First-principles data

Compound & Space group & Functional & Result \\
\hline
BeMgTe$_{2}$ & P$\bar{4}$m2 & r2SCAN+rVV10 & in-plane (ab) electron effective mass 0.56 m_e; electron m* (∥ c) 0.49 m_e \\
UO2(OH)2 & Pbca & r2SCAN+rVV10 & hole eff. mass (a direction) 4.0 m_e; hole effective mass along the b axis 6.3 m_e; c-axis hole effective mass 10 m_e \\
MnCs$_{2}$ICl$_{6}$ & I4/mmm & r2SCAN+U+rVV10 & effective mass of electrons 0.39 m_e \\
Al$_{9}$RhSr & P6$_{3}$/mmc & r2SCAN & real part of the dielectric constant at a wavelength of 633 nm -8.9; dielectric loss factor ε″ at 633 nm wavelength 35 \\